Calculated properties

[r²SCAN] CaN2 (space group I4/mmm): resistivity–mean free path product along the worst axis = 188 ×10⁻¹⁶ Ω m²
[r²SCAN] Pd3Ag8 (space group C2/m, No. 12): resistivity–mean free path product along the worst axis = 15.4 ×10⁻¹⁶ Ω m²
[r²SCAN] CoPd3As2 (space group Ibam, No. 72): resistivity–mean free path product along the worst axis = 47.6 ×10⁻¹⁶ Ω m²
[r²SCAN] Y3Cu2Ga7 (space group R-3m, No. 166): resistivity–mean free path product along the worst axis = 23.1 ×10⁻¹⁶ Ω m²
[r²SCAN] ScRu3Ga4 (space group Pmma, No. 51): resistivity–mean free path product along the worst axis = 19.4 ×10⁻¹⁶ Ω m²
[r2SCAN+rVV10] TlAgSbTe3 (space group P21/m, No. 11): resistivity–mean free path product along the worst axis = 81.7 ×10⁻¹⁶ Ω m²
[r2SCAN+U] Ni3Fe2Sb(PO4)6 (space group R3, No. 146): resistivity–mean free path product along the worst axis = 301 ×10⁻¹⁶ Ω m², spin polarization of the current = 100 %
[r²SCAN] RhGa5 (space group I4/mcm): resistivity–mean free path product along the worst axis = 20.0 ×10⁻¹⁶ Ω m²
[r2SCAN+rVV10] La4ZrP5 (space group I4): resistivity–mean free path product along the worst axis = 38.2 ×10⁻¹⁶ Ω m²
[r²SCAN] MgRh3Zn4 (space group P4/mmm): resistivity–mean free path product along the worst axis = 28.9 ×10⁻¹⁶ Ω m²
[r²SCAN] Cu3AsS (space group P21/m, No. 11): resistivity–mean free path product along the worst axis = 35.6 ×10⁻¹⁶ Ω m²
[r²SCAN] ordered Ba0.5Ca0.5Ge2 (space group Immm, No. 71): resistivity–mean free path product along the worst axis = 44.1 ×10⁻¹⁶ Ω m²
[r²SCAN] Ho2Cr2C3 (space group C2/m, No. 12): resistivity–mean free path product along the worst axis = 53.2 ×10⁻¹⁶ Ω m²
[r²SCAN] Y2Rh5Al2Sn (space group P4/mbm): resistivity–mean free path product along the worst axis = 160 ×10⁻¹⁶ Ω m²
[r²SCAN] Zr2Ni2As3 (space group C2/m, No. 12): resistivity–mean free path product along the worst axis = 29.1 ×10⁻¹⁶ Ω m²
[r²SCAN] Sr2BiSnO6 (space group P21/c, No. 14): resistivity–mean free path product along the worst axis = 47.4 ×10⁻¹⁶ Ω m²
[r²SCAN] Ba6Rh2Au (space group C2/m, No. 12): resistivity–mean free path product along the worst axis = 52.7 ×10⁻¹⁶ Ω m²
[r²SCAN] ordered SrIn0.5Ga0.5 (space group P21/m, No. 11): resistivity–mean free path product along the worst axis = 472 ×10⁻¹⁶ Ω m², spin polarization of the current = 10 %
[r²SCAN] Sc3Cu4 (space group I4/mmm, No. 139): resistivity–mean free path product along the worst axis = 47.0 ×10⁻¹⁶ Ω m²
[r²SCAN] NiRhCu2 (space group C2/m, No. 12): resistivity–mean free path product along the worst axis = 9.36 ×10⁻¹⁶ Ω m², spin polarization of the current = 10 %
[r²SCAN] EuZn2 (space group Imma): resistivity–mean free path product along the worst axis = 26.1 ×10⁻¹⁶ Ω m²
[r²SCAN] Pd5ZnSi (space group P4/mmm, No. 123): resistivity–mean free path product along the worst axis = 13.6 ×10⁻¹⁶ Ω m²
[r²SCAN] MgNbPd4 (space group C2/m, No. 12): resistivity–mean free path product along the worst axis = 20.4 ×10⁻¹⁶ Ω m²
[r²SCAN] BaLaPt2Zn2 (space group P-3m1, No. 164): resistivity–mean free path product along the worst axis = 23.6 ×10⁻¹⁶ Ω m²